Computed values

OPb$_{6}$Te$_{5}$ (space group C2/m), ε$_{biax}$ = -2.4% in the (001) plane; PET-OMat-S (machine-learned potential); volume: 32.6 Å³ per atom
Li$_{2}$MoO$_{6}$Ti (space group R3), cell parameters taken from Li$_{2}$HfMoO$_{6}$; GGA-PBE; calculated smallest direct gap: 2.804 eV
Co$_{2}$O$_{4}$PdPt (space group C2/m), ε$_{biax}$ = +1% in the (010) plane; SevenNet-l3i5 (machine-learned potential); energy relative to the unstrained cell: 2.106 meV/atom; mean in-plane stress, positive in tension: 3.018 GPa
F$_{4}$K$_{2}$OTe (space group Cmcm); r2SCAN meta-GGA; mean electron effective mass: 1.60 electron masses